Formula  Symmetry  Method  Remark  Result
PbMg4Te2SSe2  Cm  PBEsol  -  hole effective mass mh* harmonically averaged over directions 0.397 m_e; G_VRH 32.15 GPa; Hill-averaged Young's modulus 80.70 GPa; frequency of the highest optical mode at Γ in the computed cell 252.8 cm^-1; enthalpy of mixing ΔH_mix from the C2/m end members PbMg4S3Se2 and PbMg4Te3Se2 22.56 meV atom⁻¹; Voigt-Reuss-Hill Poisson ratio ν_VRH 0.255
Cd5HgS4Se2  C2, No. 5  HSE06+D3(BJ)  -  hole effective mass mh* harmonically averaged over directions 0.592 m_e
zinc molybdenum nitride ZnMoN2  P63/mmc, No. 194  LDA (VWN)  doubtful: the gap is so narrow that the bands may be inverted  hole effective mass mh* harmonically averaged over directions 0.815 m_e
MgSiPSb  Cc, No. 9  rMS-RPBEl  doubtful  hole effective mass mh* harmonically averaged over directions 0.441 m_e